{"formula": "AlN (aluminium nitride)", "case": "As_N defect, q = +2, 2 unpaired spins", "xc": "r²SCAN", "remark": "rough, as its electronic state depends on the k-points", "on-site IFC of As (softest axis) [eV/Å²]": 11.3, "on-site force constant of As along the intermediate principal axis [eV/Å²]": 12.1, "maximum principal value of the onsite force-constant tensor Φ_ii of the arsenic atom [eV/Å²]": 14.3}
{"formula": "GaN (gallium mononitride)", "case": "As_N defect, q = +1, 1 unpaired spin", "xc": "PBEsol", "remark": "rough, as its electronic state depends on the k-points; sensitive to a small gap between the defect's levels", "on-site IFC of As (softest axis) [eV/Å²]": 14.8, "on-site force constant of As along the intermediate principal axis [eV/Å²]": 17.6, "maximum principal value of the onsite force-constant tensor Φ_ii of the arsenic atom [eV/Å²]": 19.9}
{"formula": "BN (boron nitride)", "sg": "F4̄3m", "case": "As_N defect, in the q = +2 charge state", "xc": "r²SCAN", "remark": "rough, as its electronic state depends on the k-points; the force constants are rough", "on-site IFC of As (softest axis) [eV/Å²]": 21.6, "on-site force constant of As along the intermediate principal axis [eV/Å²]": 44.5, "maximum principal value of the onsite force-constant tensor Φ_ii of the arsenic atom [eV/Å²]": 44.5}
{"formula": "Si (elemental silicon)", "case": "As_Si defect, in the q = +1 charge state", "xc": "PBEsol", "As self-force constant (same in all directions) [eV/Å²]": 11.8}